First-principles data

Compound  System  Method  Remark  Energy change on moving the solute from a substitutional site in bulk Mo to the most stable segregation site [eV]
Bi segregated at the Σ5 (210)[001] symmetric tilt grain boundary in bcc Mo  solute concentration at the boundary of 1 atom/0.89 nm²  r2SCAN  this method missed its lab check  -1.48